First-principles data

When a (001) film of Rh2B (about 8 Å thick, with Au for the outermost Rh) is calculated with optB88-vdW, the workfunction is 5.41 eV.
When a (100)-oriented surface of Hf7Zr3 [#71] (9.6 Å film) is calculated with HSE06, the workfunction is 4.22 eV.
When a (100)-oriented surface of TiBi2 [#70] (5.7 Å film) is calculated with rev-vdW-DF2, the workfunction is 4.42 eV.
When the (010) surface of WPt5 [Cmmm] (17.6 Å film) is calculated with r2SCAN+SOC, the workfunction is 5.11 eV.
We ran HSE03 on a (10-10)-oriented surface of NbCrP [#189] (5.5 Å film) (remark: doubtful) and found that its workfunction is 3.98 eV.
When a (101)-oriented surface of Sc3RhAu2 [#123] (9.4 Å film) is calculated with vdW-DF3-opt2, the workfunction is 3.78 eV.
When a (100)-oriented surface of LaIr2GeSi [#107] (4.1 Å film) is calculated with HISS (remark: doubtful), the workfunction is 4.21 eV.
When a (001)-oriented surface of AuAl [#129] (21.0 Å film) is calculated with WC, the workfunction is 4.26 eV.
When a (001)-oriented surface of Pd7ZnSb2As2 [#139] (14.9 Å film) is calculated with HSE06, the workfunction is 4.70 eV.
When the (100) surface of Rh2Sb [Pnma] (8.5 Å film) is calculated with r2SCAN, the workfunction is 4.37 eV.
We ran PBEsol on a (100)-oriented surface of LaCuRhGe2 [#119] (8.4 Å film) and found that its workfunction is 3.77 eV.
We ran r2SCAN on a (110)-oriented surface of MgAg2Cu [#225] (4.4 Å film) (remark: doubtful: the k-mesh, or the interpolation on it, may be too coarse) and found that its workfunction is 4.12 eV.
When a (10-10)-oriented surface of ThNiAl [#189] (12.0 Å film) is calculated with HSE06, the workfunction is 2.97 eV.
When a (100)-oriented surface of LaRhAsO [#129] (4.1 Å film) is calculated with HSE06, the workfunction is 4.35 eV.
We ran rev-vdW-DF2 on a free-standing 2D crystal of OsOCl2 [#71] (3 layers) (remark: doubtful) and found that its workfunction is 5.11 eV.
When a (110)-oriented surface of MgPtIn [#107] (14.7 Å film) is calculated with r2SCAN+SOC, the workfunction is 4.26 eV.